Computed values

Compound & Space group & Method & Polycrystalline Poisson's ratio ν (Hill average) & Polycrystalline P-wave velocity [km/s] & Isotropic aggregate VS [km/s] & Debye temperature from elastic constants [K] \\
\hline
CdCuSb2 & Amm2 & GGA-PBEsol & 0.353 & 2.852 & 1.359 & 157.4 \\
BiFr2H6Rb & Fm-3m & PET-MAD-S 1.6 (machine-learned potential) & 0.254 & 2.483 & 1.426 & 163.0 \\